compound & symmetry & system & functional & electron affinity (EA) [eV] \\
\hline
In$_{2}$GaAs$_{2}$Sb (010) surface & #44 & 6.5 Å thick film & PBEsol+D3(BJ) & 4.17 \\